Compound & System & Theory & Remark & Result \\
\hline
amorphous In-Zn mixed oxide with a molar In-to-Zn ratio of 5:1 & In atom (bonded to 6 O; 3.09 Å from the defect) at interstitial H (charge -1; as a hydroxyl; nearest metals Zn at 2.5 Å, In at 2.6 Å, In at 2.6 Å, In at 2.7 Å and In at 3.1 Å) & LAK on r2SCAN geometries & such values missed their lab check, which had only other elements; a learned potential made the glass; it may ionize in a larger cell; metals trap two of the electrons, and in HSE06 such forms are almost never as stable as charge +1; includes a lasting rearrangement of the glass & quadrupole coupling C_Q of ¹¹⁵In -283 MHz \\
amorphous oxide with a metal composition of In:Ga:Zn = 2:1:1 & In atom (neighbours O at 2.11, 2.18, 2.22, 2.32 and 2.50 Å; H at 1.75 Å; nearest metal In at 3.17 Å; 1.75 Å from the defect) at interstitial H (charge -1; as H on metal; nearest metals In at 1.8 Å, In at 2.1 Å, In at 2.8 Å, Ga at 3.1 Å and In at 3.2 Å) & r2SCAN & such values missed their lab check, which had only other elements; a learned potential made the glass; usually not the lowest form at this charge & quadrupole coupling C_Q of ¹¹⁵In -390 MHz; field-gradient asymmetry η 0.85 \\
amorphous oxide with a metal composition of In:Ga:Zn = 4:1:1 & In atom (with a share of the trapped electrons; neighbours O at 2.19, 2.32, 2.33 and 2.62 Å; nearest metal In at 2.94 Å; 1.34 Å from the defect) at an O vacancy (charge 0; the missing O was bonded to 2 In and 1 Ga; nearest metals In at 1.3 Å, In at 1.9 Å, Ga at 2.6 Å, Zn at 3.1 Å and In at 3.9 Å) & HSE06 on r2SCAN geometries & such values missed their lab check, which had only other elements; a learned potential made the glass; the sign means little, as η is near 1 & quadrupole coupling C_Q of ¹¹⁵In -380 MHz; field-gradient asymmetry η 0.92 \\
amorphous In-Ga-Zn oxide (In:Ga:Zn = 10:1:1) & In atom (bonded to 6 O at 2.13 to 2.30 Å), defect-free, quenched sample 7 & r2SCAN with semicore states & such values missed their lab check, which had only other elements; a learned potential made the glass & quadrupole coupling C_Q of ¹¹⁵In 224 MHz \\
amorphous oxide with a metal composition of In:Ga:Zn = 2:3:1 & In atom (with a share of the trapped electrons; neighbours O at 2.08, 2.16, 2.16 and 2.51 Å; nearest metal Ga at 2.71 Å; 1.9 Å from the defect) at an O vacancy (charge 0; the missing O was bonded to 2 In and 2 Ga; nearest metals In at 1.9 Å, Ga at 1.9 Å, Ga at 2.4 Å, In at 2.4 Å and In at 3.6 Å) & LAK on r2SCAN geometries & such values missed their lab check, which had only other elements; a learned potential made the glass & quadrupole coupling C_Q of ¹¹⁵In -198 MHz; field-gradient asymmetry η 0.45 \\
amorphous In-Ga mixed oxide with a molar In-to-Ga ratio of 3:1 & In atom (bonded to 6 O and 1 H; to 6 O without the defect; 2.15 Å from the defect) at interstitial H (charge -1; as H on metal; nearest metals In at 1.8 Å, In at 2.1 Å, In at 2.3 Å, In at 2.8 Å and In at 3.5 Å) & LAK on r2SCAN geometries & such values missed their lab check, which had only other elements; a learned potential made the glass; usually not the lowest form at this charge & quadrupole coupling C_Q of ¹¹⁵In -320 MHz \\
amorphous In-Ga mixed oxide with a molar In-to-Ga ratio of 1:2 & In atom (bonded to 7 O; 3.36 Å from the defect) at an O vacancy holding two H (charge +2; as one H on metal and a hydroxyl; the missing O was bonded to 1 In and 2 Ga; nearest metals Ga at 1.9 Å, In at 2.2 Å, Ga at 2.5 Å, Ga at 2.8 Å and Ga at 3.6 Å) & r2SCAN & such values missed their lab check, which had only other elements; a learned potential made the glass & quadrupole coupling C_Q of ¹¹⁵In 274 MHz; field-gradient asymmetry η 0.46 \\
amorphous oxide with a metal composition of In:Ga:Zn = 3:2:1 & In atom (bonded to 5 O; 2.49 Å from the defect) at interstitial H (charge -1; as a hydroxyl; nearest metals Ga at 2.3 Å, In at 2.5 Å, Ga at 2.5 Å, In at 2.6 Å and In at 2.9 Å) & r2SCAN & such values missed their lab check, which had only other elements; a learned potential made the glass; metals trap two of the electrons, and in HSE06 such forms are almost never as stable as charge +1; includes a lasting rearrangement of the glass & quadrupole coupling C_Q of ¹¹⁵In 198 MHz; field-gradient asymmetry η 0.49 \\
amorphous In-Ga mixed oxide with a molar In-to-Ga ratio of 2:1 & In atom (bonded to 6 O at 2.08 to 2.44 Å) (the higher in coupling of 2 such), defect-free, quenched sample 6 & LAK on r2SCAN geometries & such values missed their lab check, which had only other elements; a learned potential made the glass; the sign means little, as η is near 1 & quadrupole coupling C_Q of ¹¹⁵In 278 MHz \\
amorphous In-Zn mixed oxide with a molar In-to-Zn ratio of 1:1 & In atom (bonded to 5 O at 2.05 to 2.31 Å), defect-free, quenched sample 5 & r2SCAN with semicore states & such values missed their lab check, which had only other elements; a learned potential made the glass & quadrupole coupling C_Q of ¹¹⁵In 101 MHz \\
amorphous In-Zn oxide (In:Zn = 2:1) & In atom (bonded to 6 O; 3.29 Å from the defect) at an O vacancy (charge +2; the missing O was bonded to 3 In and 1 Zn; nearest metals Zn at 2.0 Å, In at 2.4 Å, In at 2.5 Å, In at 2.6 Å and In at 3.3 Å) & LAK on r2SCAN geometries & such values missed their lab check, which had only other elements; a learned potential made the glass & quadrupole coupling C_Q of ¹¹⁵In -94 MHz \\
amorphous oxide with a metal composition of In:Ga:Zn = 2:1:3 & In atom (bonded to 5 O; 3.81 Å from the defect) at interstitial H (charge -1; as H on metal; nearest metals Zn at 1.6 Å, In at 1.9 Å, In at 3.1 Å, In at 3.3 Å and Zn at 3.5 Å) & r2SCAN & such values missed their lab check, which had only other elements; a learned potential made the glass; usually not the lowest form at this charge & quadrupole coupling C_Q of ¹¹⁵In 207 MHz; field-gradient asymmetry η 0.46 \\